DFT results

When the (111) surface of Ir6Al2B (Fm-3m) (18.1 Å film) is calculated with r²SCAN+rVV10, the WF is 5.46 eV.
When a (101) film of Sc5Pd4Al (approx. thickness: 10 Å, orientation: {510} (parent cubic basis), substitution: Ni for outermost Pd) is calculated with DFT-HSE06, the WF is 3.70 eV.
We ran r²SCAN+SOC on Sc3AuIn2 (P4/mmm) and found that its average DOS within approximately ±0.2 eV of the Fermi level is 0.677 states/eV per atom.
When a neutral niobium-on-tungsten antisite (site 2 of 3) in NbW7 (R-3m) (supercell of 32 atoms) is calculated with DFT-PBEsol, the average DOS within approximately ±0.4 eV of the Fermi level is 0.414 states/eV per atom.
When Mn6FeCo (P4/mmm) is calculated with PBEsol+DMFT, the largest local d moment surviving at long times in the paramagnet is 0.708 μ_B and the max. instantaneous d moment is 2.166 μ_B.
We ran DFT-PBEsol on the (10-10) surface of Hf5In (P-62m) (18.8 Å thick) and found that its WF is 3.34 eV.
We ran DFT-r2SCAN on Hf4V4Si3Ge (Amm2) and found that its formation energy per atom is -0.75 eV/atom.
When PtSiS3 (C2/m) is calculated with DFT-HSE06, the calculated band gap is 2.70 eV.